Compound & Case & Method & Remark & Result \\
\hline
Na/Nb co-doped CaTiO$_3$ perovskite (1 Na replacing Ca and 1 Nb replacing Ti per 8 f.u.) & one quasi-random cell, stress-free & GGA-PBEsol & not checked against measurements; the perovskite cell's tilts and polarity may come from its cation order & energy measured from the phase-separated perovskites 0.875 CaTiO$_3$ + 0.125 NaNbO$_3$ 21.6 meV per formula unit \\
reaction HCOOH* → HCO* + OH* on Rh(111) precovered with 1.9 (MeCp) per nm² & 1.57 nm² cell & harmonic transition-state theory on r2SCAN+rVV10//rev-vdW-DF2 & the same calculation in rev-vdW-DF2 missed its lab check on clean surfaces' barriers; the slab's lower magnetic state isn't used & log10 of the rate constant of the forward reaction in s⁻¹ at 200 °C 9.3; log10 of the rate constant of the forward reaction in s⁻¹ at 300 °C 9.8; log10 of the rate constant of the forward reaction in s⁻¹ at 400 °C 10.1; lg(k$_{rev}$/s⁻¹) at 300 °C, site-normalised, unit coverages 6.7 \\
SiBr$_3$* → SiBr$_2$* + Br* on the Mo/Si-terminated (110) surface of tetragonal MoSi$_2$ & - & rev-vdW-DF2 & this method missed its lab check & activation barrier relative to the adsorbed reactant 0.12 eV \\
Mo(110), with half a layer of O in threefold hollows (2×1) & C atom (bonded to 3 H and N; one of 4 alike) of intact adsorbed Hf(NEtMe)4, coverage 0.55 per nm² & r2SCAN on r2SCAN+rVV10 geometries & at best metastable, as a reacted form is lower & Bader charge on C in the ground state 0.27 e; final-state Bader charge of C, including the core-hole charge -0.82 e; adsorbate Bader electron gain in the core-hole state (overstates charge transfer) 0.42; initial-state C 1s CLS range over like atoms (max − min) 0.40 eV \\
monoclinic ZrO$_2$ (P21/c) alloyed with Y and V at 9.38% and 9.38% of the metal sites, respectively & stress-free, one quasi-random Zr26Y3V3O64 cell & r2SCAN+rVV10 & not checked against measurements; the polar phase is strongly distorted & E − E_Pca2_1 -4.5 meV per formula unit \\
amorphous In-Ga-Zn oxide (In:Ga:Zn = 1:1:2) & Zn atom (bonded to 4 O and 1 H; to 4 O without the defect; 1.97 Å from the defect) at an O vacancy holding two H (charge 0; as two H on metals; the missing O was bonded to 1 In, 1 Ga and 2 Zn; nearest metals In at 2.1 Å, Zn at 2.1 Å, Zn at 2.1 Å, Ga at 2.5 Å and Zn at 3.4 Å) & r2SCAN meta-GGA & such values missed their lab check; a learned potential made the glass & ⁶⁷Zn C_Q -7.3 MHz; EFG asymmetry parameter η 0.51 \\
bare hexagonal La2O3(0001) & reaction La(tfac)* + Htfac(g) → La(tfac)2* + H* (on O) (tfac = trifluoroacetylacetonate) at a top La atom (originally bonded to 6 O), 1.20 nm² cell & ωB97M-V//r2SCAN+rVV10 & not checked against measurements; crowded by its periodic images & reaction energy of ligand uptake -2.77 eV \\
the reaction CH3OH* → CH3* + OH* on Ru(0001) precovered with 1.9 chd per nm² & 1.59 nm² cell, chd: 1,3-cyclohexadiene & RPBE//rev-vdW-DF2 & a structure isn't fully relaxed; the reactant is unbound in this method, so this means little & activation barrier relative to the adsorbed reactant 1.48 eV \\
unsupported (101) nanosheet comprising 6 cationic layers of t-HfO$_2$ (P42/nmc) & indexed on a 3.6 × 3.6 × 5.2 Å cell, with 2 H2O taken up on each face, doped with 2 Y for Hf and 1 O vacancy per 45 Å² cell, dopants in the outermost cation layer at the face with the lower vacuum level before doping & LDA on r2SCAN+rVV10 geometries & not checked against measurements; includes the doped film's leaving its phase; sensitive to the arrangement of H & doping-induced change in the vacuum-level step (face with the higher undoped vacuum level minus face with the lower) 2.90 eV \\
PtSSe/HfS$_2$ van der Waals bilayer in AbC BcA stacking, upper PtSSe layer with Se facing HfS$_2$, S facing vacuum and Pt in between & sites lettered from the bottom, anions in capitals, strained to a common lattice & rev-vdW-DF2 & not checked against measurements & VBM energy with the top-side vacuum level set to zero -6.558 eV; E$_{CBM}$ w.r.t. the vacuum above the top surface -6.012 eV \\
near-interface N_O in an a-SiO$_2$/a-InGaZnO$_4$ stack & 6.5 Å into the amorphous InGaZnO4 from interface 1 & r2SCAN meta-GGA & one site in one model; the glass itself may hold the carrier; includes a wider rearrangement of the stack; an unsure charge correction; the same calculation in HSE06 missed its lab check & +4/-1 CTL referenced to the VBM of amorphous InGaZnO$_4$ 1.28 eV \\
Ti at the coincidence interface of Ru(0001) with N-terminated WC-type TaN(0001) & substituting for Ru 0.4 Å from the interface plane, one solute atom per 1.01 nm², matched at 16:13 surface cells, rotated by 13.9°, TaN strained by 2.2% and 2.2% & r2SCAN meta-GGA & not checked against measurements; an idealized interface, with no sites tried inside the TaN & impurity segregation energy with respect to the substitutional position in bulk Ru (negative = attractive) -2.27 eV \\